First-principles data

GaAl2N2As in Imm2
functional: PET-OMat-S (machine-learned potential)
lowest optical phonon at the zone centre (negative if imaginary): 137.8 cm⁻¹